DFT results

Compound	Symmetry	System	Theory	Remark	Result	expt.
Al4BAs5	No. 160	-	HSE06	-	ΔHf -0.38 eV per atom	-
NaKCd2As2	No. 99	-	PET-OMAD-S (machine-learned potential)	-	C44 11.69 GPa; Poisson's ratio (Voigt–Reuss–Hill average) 0.277; longitudinal sound velocity vl (polycrystalline) 3.138 km s⁻¹; polycrystalline transverse sound velocity 1.744 km s⁻¹; Debye temperature ΘD from the average sound velocity 196.9 K	-
Al2SiTe	No. 122	+1.5% shear strain between [001] and [100]	r2SCAN	-	lowest ω_opt(Γ) (< 0 if imaginary) 81.04 1/cm	-
Ge3Si2C	No. 119	-	PET-MAD-S 1.6 (machine-learned potential)	-	ΔHf 0.37 eV per atom	-
Ti2Ni3	C2/m	-	r2SCAN	-	lowest ω_opt(Γ) (< 0 if imaginary) 155.2 1/cm	-
Hf2RhAu3	No. 99	-	LAK	-	theoretical VBM–CBM gap 0.00 eV	-
ScAu2Sn	No. 139	-	HSE06	doubtful: it includes the strain energy of another functional's geometry	ΔHf -0.59 eV per atom	-
InGaAlVAs4	No. 6	+2.4% uniaxial strain along [100], other dimensions held	HSE06	-	net magnetization 0.25 μ_B/atom	-
AlAsSiSe	No. 156	-	HSE06+D3	-	theoretical lowest direct bandgap 2.467 eV	-
Li2HfCl6	R-3	-3% uniaxial strain along [11-20], other dimensions held	mBEEF	-	theoretical lowest direct bandgap 4.845 eV	-
ordered Ga0.5Al0.5N	No. 123	-	PBEsol	-	static dielectric constant ε0 30.4	-
WHfVO6	No. 149	-	LDA	not the ground state	ΔHf -2.89 eV per atom	-
BaCa2SiO5	No. 111	-	MACE-MPA-0 (machine-learned potential)	-	average volume per atom 15.8 Å³ per atom	-
Mg3Cu3S4Te2	P3m1	at 1 GPa	r2SCAN	-	unit-cell parameter a 3.879 Å; length of lattice vector c 20.35 Å; density 4.051 g/cm^3; mean nearest-neighbour (NN) spacing 2.379 Å; minimum first-shell coordination distance d_min of S 2.254 Å; longest S–neighbour distance in the first coordination sphere 2.378 Å	-
BaSrIn	No. 216	-	r2SCAN	doubtful	room-temperature resistivity 88.2 micro-ohm cm	-
Au4AgSn3	Pmm2	-	PET-OMat-S (machine-learned potential)	-	average volume per atom 23.1 Å³ per atom	-
LiCdSb	No. 186	-	PET-OMat-S+D3(BJ) (machine-learned potential)	without LO-TO splitting	highest optical phonon frequency at Γ 209 1/cm	-
BaAgAuF6	No. 5	-	vdW-DF-C09	without LO-TO splitting	highest optical phonon frequency at Γ 557 1/cm	-
ScRuCo2C	No. 123	-	WC	-	net magnetization 0.19 μ_B/atom	-
LuSc3In4	I4/mmm	-	r2SCAN+SOC	-	ΔHf -0.54 eV per atom	-
Ru5Pt	No. 187	-	r2SCAN	-	room-temperature resistivity 11.0 micro-ohm cm	-
PtTe	R-3m	-	SCAN+rVV10	-	density of electronic states g(E) within roughly 0.2 eV on either side of the Fermi level 0.413 states/eV per atom; average Fermi velocity 8.681 10⁵ m/s	-
Y6PdPtAg4	No. 139	-	AM05	-	theoretical VBM–CBM gap 0.00 eV	-
Rb2ZrCl4Br2	No. 87	-	HSE06	-	lowest ω_opt(Γ) (< 0 if imaginary) 29.17 1/cm	-
SiSe	P-1	-	HSE06+D3(BJ)	-	average volume per atom 24.9 Å³ per atom	-
CdI2-type VI2	-	-	HSE06+D3(BJ)	-	maximum atom-resolved spin moment 2.696 μB	-
NaF	No. 194	-	PET-OMat-S+D3(BJ) (machine-learned potential)	-	Tr(κL)/3 at 300 K 15.02 W/(m K); basal-plane (⊥ c) lattice thermal conductivity at T = 300 K 11.06 W/(m K); c-axis κ_lat at 300 K 22.93 W/(m K); average lattice thermal conductivity of the isotopically pure crystal at 300 K 15.02 W/(m K)	NaF (Fm-3m): thermal conductivity = 240 W/(cm K) (single crystal, low-temperature peak maximum of an exceptionally pure crystal); NaF (cubic, Fm-3m): thermal conductivity = 22 W/(m K) (single crystal, 250 K)
Zr3Pb	P63/mmc	-	LDA	-	theoretical VBM–CBM gap 0.00 eV	Zr3Pb (A15, Pm-3n): band gap = 0 eV (a metal, no gap)
Pd3PtAg2S6	P-3m1	at 4 GPa	r2SCAN+SOC	-	theoretical VBM–CBM gap 0.62 eV	-
CaMg2BiAs	No. 156	-	r2SCAN	-	K0 46 GPa	-
Ti	No. 191	-2.4% uniaxial strain along [1-100]	PBEsol	doubtful: the average over energy may be far from the value at the Fermi level itself, and can even change the other way	density of electronic states g(E) within roughly 0.2 eV on either side of the Fermi level 0.977 states/eV per atom	-
Sn4Te4SeS	P2/m	-	HISS	-	theoretical VBM–CBM gap 0.00 eV	-